First-principles data

Calculations on the transition state for gas-phase ligand exchange between Ti(CH$_{3}$)Cl$_{3}$ and SiH$_{2}$Cl$_{2}$ to give TiCl$_{4}$ and SiH$_{2}$ClCH$_{3}$ (on the S = 0 spin surface) with ωB97X-D3(BJ) yield a r(Ti–C) for the bond being broken of 2.34 Å, a bond order (Mayer) of the Ti–C bond undergoing cleavage of 0.50, a r(Si–Cl) for the bond being broken of 2.21 Å, a bond order (Mayer) of the Si–Cl bond undergoing cleavage of 0.79, a r(Ti–Cl) for the bond being formed of 2.49 Å and a MBO of the forming Ti–Cl bond of 0.53. Calculations on boron arsenide (space group F$\bar{4}$3m) (under (111)[11$\bar{2}$] shear, all other stress components relaxed) with r2SCAN yield a strain along the plane normal under 21% shear of 0.9 %, a strain along the plane normal under 24.5% shear of 1.0 %, a strain along the plane normal under 28% shear of 1.1 %, a strain along the plane normal under 31.5% shear of 1.1 %, a strain along the plane normal under 35% shear of 1.1 % and a strain along the plane normal under 38.5% shear of 1.2 %. Calculations on an O atom (bonded to 1 In, 1 Ga and 1 Zn; 3.20 Å from the defect) at interstitial H (charge +1; as a hydroxyl; nearest metals Zn at 2.7 Å, Zn at 2.7 Å, Zn at 2.7 Å, Zn at 3.5 Å and In at 3.8 Å) in reduced-density amorphous InGaZnO$_{4}$ (ρ = 5.24 g cm⁻³) with HSE06 on r²SCAN geometries (remark: such values missed their lab check; a learned potential made the glass) yield an oxygen-17 quadrupolar coupling C_Q of 5.67 MHz. Calculations on pseudomorphic Rh on Mo(110) (3 monolayers) with r²SCAN+rVV10 yield a work function of 4.89 eV, a minimum interatomic distance between the first monolayer and substrate Mo of 2.63 Å, a mean Bader charge per first-layer atom of -0.32 e, an abs(m$_{s}$) per atom in the topmost layer, Hirshfeld partitioning of 1.22 μ_B and a surface-layer d-band centre with respect to the Fermi level of -1.79 eV. Calculations on Ni$_{i}$ in monoclinic zirconium dioxide (space group P2$_{1}$/c) with HSE06 (remark: a lower state may be missing; this method missed its lab check on levels) yield a photoluminescence linewidth at 300 K for recombination of a valence-band hole with the defect in charge state +1 of 0.75 eV. With r²SCAN-D4//ωB97X-D3(BJ), we obtain for the removal of one fluorine atom from an isolated CF$_{2}$CFCF$_{2}$ molecule to leave CF$_{2}$CFCF (parent molecule: pentafluoroallyl radical) (remark: not checked against measurements) a dissociation energy at 0 K of 4.64 eV. With r²SCAN ΔSCF on HSE06 geometries, we obtain for a Si atom (bonded to 4 C at 1.86 to 1.92 Å; 2.9 Å into the 3C-SiC from the interface) in a stack of SiO2 on 3C-SiC(001) (remark: atoms' shifts narrowly missed their lab check; one small model of the interface; the frozen core made Si's shifts 12% too large in test molecules) a core-level Si 2p binding-energy shift (relative to the mean line inside the 3C-SiC) of 0.08 eV. With ωB97M-V//ωB97X-D3(BJ), we obtain for the abstraction reaction SiH$_{3}$I + H → SiH$_{3}$ + HI in the gas phase a Δ$_{r}$H(298 K) of 16.8 kJ/mol, a Δ$_{r}$G(100 °C, 1 bar) of 2.5 kJ/mol, a Δ$_{r}$G(200 °C, 1 bar) of -1.1 kJ/mol, a Δ$_{r}$G(300 °C, 1 bar) of -4.4 kJ/mol and a Δ$_{r}$G(400 °C, 1 bar) of -7.6 kJ/mol. Calculations on bis(ethylcyclopentadienyl)ruthenium adsorbed on a full inhibitor layer of 1-octanethiol (bound by OctSH → C8H17S* + ½ H2; 6.1 per nm²), less one molecule per cell, on bare Cu(111) (1.48 nm² cell) with rev-vdW-DF2//r²SCAN+rVV10 (remark: not checked against measurements) yield an adsorption energy of the intact molecule, negative when bound of -0.58 eV. Calculations on the V$_{Si}$–Ge$_{Si}$ pair in beta-silicon nitride (charge -1, spin 1/2, about C1 symmetry, nucleus: Si with 4 N at 1.69 to 1.75 Å, 1.69 Å from the atom with the most spin) with HSE06 (remark: the isotropic part lacks core polarization) yield a Fermi-contact hyperfine coupling a for silicon-29 of 27.4 MHz and a ²⁹Si anisotropic hyperfine parameter b (with A∥ = a + 2b) of -1.58 MHz. Calculations on F_Si in C54-TiSi$_{2}$(131) (Si/Ti termination, site depth 0.5 Å) (a < b < c setting) with r²SCAN+rVV10 on rescaled rev-vdW-DF2 geometries (remark: the same calculation in rev-vdW-DF2 missed its lab check on pure metals; metastable, as the impurity lies over 1 eV lower away from the site) yield a ΔE for host + HF(g) → host with F replacing one Si + ½ H$_{2}$(g) + Si(s) of 0.56 eV and an E$_{segr}$ from a like site at 4.6 Å depth to this site (negative if exothermic) of -1.28 eV. With r2SCAN, we obtain for V$_{O}$ in wurtzite beryllium oxide (space group P6$_{3}$mc) (charge state -2) (remark: such values missed their lab check) an initial-state O 1s BE shift vs. the perfect crystal (avg. of 2 atoms, 2.6 Å from defect center) of -1.02 eV, an O 1s binding-energy shift from the defect-free crystal in the initial-state approximation (average of 2 atoms 2.7 Å from the defect center, 3rd highest shift of 3 distinct groups at that distance) of -1.23 eV, an initial-state ΔE$_{B}$(O 1s) w.r.t. perfect crystal (one atom at r = 2.7 Å from defect center, 2nd highest value of 3 site types at this r) of -1.06 eV, a mean initial-state O 1s core-level shift (ΔBE) from the perfect lattice for 2 atoms in the shell 2.7 Å from the defect center, highest in value of the shell's 3 environments of -0.90 eV, an initial-state O 1s core-level binding-energy shift relative to the perfect crystal (single atom 2.8 Å from the defect center, lower value of the 2 inequivalent sites at that distance) of -1.53 eV and an O 1s BE(defective) − BE(pristine), initial state only, 2-atom mean for the higher-valued of 2 kinds of site at 2.8 Å from the defect centre of -1.23 eV. Calculations on the gas-phase reaction SbH2(nPr) → SbH3 + propene with PBE0-D3(BJ) (remark: not checked against measurements) yield a ΔH$_{rxn}$ at 298 K of 101.4 kJ/mol and a reaction entropy ΔS$_{r}$ (298 K, 1 bar) of 153 J/(mol K). With r²SCAN+rVV10, we obtain for the reaction C6H17N2Si* + H2 → SiMe2(NMe2)2 + H* at a full inhibitor layer of bis(dimethylamino)dimethylsilane (bound by SiMe2(NMe2)2 → SiC6H17N2* + ½ H2; 2.0 per nm²) on bare Mo(110) (1.54 nm² cell) a partial charge of the reacting C atom at the transition state from Bader analysis of -1.03 e. With transition-state theory on r²SCAN+rVV10, we obtain for MoO2Cl2 adsorbed on a full inhibitor layer of butyl(dimethylamino)dimethylsilane (bound by SiMe2(nBu)(NMe2) + H* → SiC6H15* + C2H7N; 2.1 per nm²), less one molecule per cell, on amorphous SiO$_{2}$ with 4.1×10¹⁴ OH/cm² (1.45 nm² surface unit cell, gas-phase pressure of 10 Pa) (remark: not checked against measurements; one patch of a glass that a learned potential made; the slab has a lower form; with estimated vibrations) a log10(θ) at adsorption-desorption equilibrium for the intact molecule, 400 °C, reactions ignored of -8.2. With PBE0-D3(BJ)/SMD//B3LYP-D4, we obtain for the aqueous cleavage of the Sc-O bond of ScF2(H2O)-OSc(OH)2(H2O) (a cluster model of Sc2O3) by HF (3 further explicit waters, etchant at 1 mol/L, a path on which the metal first binds the new group) (remark: this method missed its lab check; rough, as its top isn't a saddle; the metal has fewer neighbors than in many solids, so may react far more easily than its film; the metal may hold too few waters; ωB97M-V's barriers on metals are below measured ones; forms with a further bridge, which can be much lower, were left out) a Δ‡G at 25 °C (greatest increase from the reactants or any preceding local minimum) of 40.6 kJ/mol and a log10(k$_{Eyring}$/s⁻¹) per bond at 25 °C with 1 mol/L etchant of 5.7. With r2SCAN, we obtain for WSi2 (space group I4/mmm) (C11b structure, in compression along [110], other stresses relaxed) a strain perpendicular to both the compression axis and [001] at 0.8% axial shortening of 0.1 %, a strain perpendicular to both the compression axis and [001] at 2% axial shortening of 0.2 %, a strain perpendicular to both the compression axis and [001] at 4% axial shortening of 0.5 %, a strain perpendicular to both the compression axis and [001] at 6% axial shortening of 0.7 %, a strain perpendicular to both the compression axis and [001] at 8% axial shortening of 0.9 % and a strain perpendicular to both the compression axis and [001] at 10% axial shortening of 1.2 %. With RPBE//r²SCAN+rVV10, we obtain for the reaction Ge2H6(g) → GeH3* + GeH3* (dissociative adsorption; GeH3 goes to the Si atom and GeH3 to the Ge atom) at two bonded surface atoms (bare Si and bare Ge) on otherwise hydrogen-covered silicon (110) surface (cell cross-section 1.25 nm² parallel to the surface) (remark: r2SCAN+rVV10 missed its lab check on barriers) an E$_{a}$ (relative to the adsorbed state) of 0.57 eV, an E$_{TS}$ relative to separated reactants of 0.75 eV and an overall kinetic barrier (largest cumulative energy climb between any state and a later one) of 0.75 eV. Calculations on gaseous CrO2Cl⁻ (anion of: chlorodioxochromium) with ωB97M-V//ωB97X-D3(BJ) yield a multiplicity of the electronic ground state of 3. With DLPNO-CCSD(T)/CBS//B3LYP-D4 plus ωB97M-V/SMD solvation, we obtain for the aqueous cleavage of the Si-N bond of Si(OH)3-NH2 (a cluster model of silicon nitride) by water (helped by HF) (3 further explicit waters, etchant at 1 mol/L, an alternative to the lowest path found, associative path) (remark: this method missed its lab check; ωB97M-V's Si-N barriers are far below those from measured etch rates) a Δ‡G at 25 °C (greatest increase from the reactants or any preceding local minimum) of 62.8 kJ/mol. With transition-state theory on optB88-vdW//r²SCAN+rVV10, we obtain for the reaction Hf(OtBu)4 → C16H35HfO4* + H* (by C-H scission; Hf(OtBu)4 = tetrakis(tert-butoxo)hafnium) at a full inhibitor layer of acetic acid (bound by AcOH → C2H3O2* + ½ H2; 7.6 per nm²), less one molecule per cell, on bare ruthenium(0001) (1.57 nm² surface unit cell, gas-phase pressure of 10 Pa) (remark: not checked against measurements; with estimated vibrations) a k$_{B}$ T² d ln k/dT for the reaction from the adsorbed state at 250 °C of 1.98 eV, a log10[k(250 °C)/s⁻¹] for the adsorbed precursor state reacting of -7.8, a log10(k_−1/s⁻¹) for the reverse step at 250 °C of 9.2 and a log10 of the reaction probability per surface collision at 250 °C of -20.0. With optB88-vdW//rev-vdW-DF2, we obtain for MoOI$_{2}$ adsorbed on the Si-terminated (10$\bar{1}$1) surface of hexagonal MoSi$_{2}$ (remark: the same calculation in rev-vdW-DF2 missed its lab check) a surface binding energy of the adsorbate, E$_{b}$ (negative if bound) of -4.70 eV and a ΔE$_{form}$ (ref. Mo(s), HI(g), H$_{2}$O(g), H$_{2}$(g)) of -4.04 eV. Calculations on the gas-phase reaction SiMe3(NEt2) + HF → SiMe3F + HNEt2 with transition-state theory on ωB97M(2)//PBE0-D3(BJ) (remark: not checked against measurements; the barrier from the reactants' complex may be much higher) yield a lg(k′/s⁻¹) at 200 °C and 100 Pa coreactant partial pressure, pseudo-first-order of 0.2, a lg(k′/s⁻¹) at 300 °C and 100 Pa coreactant partial pressure, pseudo-first-order of 0.5 and a lg(k′/s⁻¹) at 400 °C and 100 Pa coreactant partial pressure, pseudo-first-order of 0.7. Calculations on the reaction Rh(C2H5)(CO)2* + H* → Rh(CO)2* + C2H6* on Al/Rh-terminated RhAl(110) with RPBE//rev-vdW-DF2 (remark: this method puts whole depositions too far uphill) yield a reaction energy relative to isolated adsorbed species, without coadsorbate interactions of -0.79 eV. Calculations on the gas-phase dissociative ionization e⁻ + SeCl(NMe2) → Se(NMe2)⁺ + Cl + 2 e⁻ with ωB97M-V//ωB97X-D3(BJ) (remark: not checked against measurements) yield an E$_{th}$ (thermochemical, 0 K) of 10.31 eV. Calculations on the 96 O atoms in amorphous oxide with a metal composition of In:Ga:Zn = 4:2:3 (defect-free quenched configuration #2) with HSE06 on r²SCAN geometries (remark: such values missed their lab check; a learned potential made the glass) yield an absolute oxygen-17 quadrupolar coupling C_Q averaged over all oxygen atoms of 3.77 MHz, an average absolute ¹⁷O NQCC (C_Q) across the 40 sites bonded to 3 metal cations of 5.11 MHz and an average absolute ¹⁷O NQCC (C_Q) across the 56 sites bonded to 4 metal cations of 2.81 MHz. Calculations on P$_{i}$ in sinoite (disilicon dinitride oxide) with G0W0 from r²SCAN + r²SCAN relaxation energies (remark: a lower state may be missing; the host's gap may be too narrow; not converged with the cell's size; not checked against measurements) yield a (0/+) defect level above the top of the valence band of 3.10 eV and a (-/0) defect level above the top of the valence band of 4.07 eV. With r²SCAN ΔSCF on HSE06 geometries, we obtain for an Al atom (bonded to 1 F at 1.74 Å, 3 O at 1.76 to 2.09 Å and 1 Si at 2.40 Å; bonded to the added F; 2.2 Å into the amorphous Al2O3 from the interface) at an O vacancy with added F (charge -1; 1.1 Å into the amorphous Al2O3 from the interface) in a stack of a-Al$_{2}$O$_{3}$/a-SiO$_{2}$ stack (remark: atoms' shifts narrowly missed their lab check; one small model of the interface; atoms move off their sites; the frozen core made Al's shifts 12% off in test molecules) an E$_{B}$ − ⟨E$_{B}$⟩ for Al 2p (average taken inside the amorphous Al$_{2}$O$_{3}$ without the defect) of -1.35 eV. With r2SCAN, we obtain for wurtzite Al$_{0.75}$Sc$_{0.25}$N doped with Mg on 12.5% of cation sites and charge-compensated by vacancies on 4.17% of the N sites (zero stress, single Al$_{30}$Sc$_{12}$Mg$_{6}$N$_{46}$ SQS, lowest-energy unconstrained switching path found, 48 f.u. reversed) (remark: not checked against measurements) a polarization switching barrier of 43.1 meV per formula unit. Calculations on the reaction GeF$_{2}$(NH$_{2}$)(g) + e⁻ → GeF$_{2}$(g) + NH$_{2}$⁺(g) + 2e⁻ with r²SCAN-D4//ωB97X-D3(BJ) (remark: not checked against measurements) yield an E$_{th}$ (thermochemical, 0 K) of 12.53 eV. With HSE06, we obtain for N on O's site in a stack of amorphous Al$_{2}$O$_{3}$ between W(110) electrodes (1.4 Å from the outermost atomic plane of the electrode at interface 1, coordinated by 1 Al and 3 W, 8.8×10¹³ cm⁻²) (remark: one site in one model; not checked against measurements) an E$_{f}$(E$_{F}$,electrode) relative to molecular N$_{2}$ and molecular O$_{2}$ of 2.01 eV. Calculations on a Ga DB backed by three N atoms near the GaN(1$\bar{1}$00)/SiO$_{2}$ interface (depth in GaN = 0.7 Å, relative to interface 2) with HSE06 (remark: one site in one model; shallow levels aren't counted) yield an equilibrium charge state with E$_{F}$ = E$_{VBM}$ of GaN of 1 e and a stable charge state at the CBM of GaN of 0.00 e.